DFT results

InGa3Se4 [P3m1], on the lattice of InGa3S4 by HSE → computed VBM–CBM gap 1.4 eV
hexagonal diamond Si, uniaxial strain ∥ [11̄00]: +2.4% by GW (G0W0 from PBE) → computed VBM–CBM gap 0.7 eV [expt.: unstrained Si (4H, P63/mmc): optical gap = 1.2 eV (single crystal)]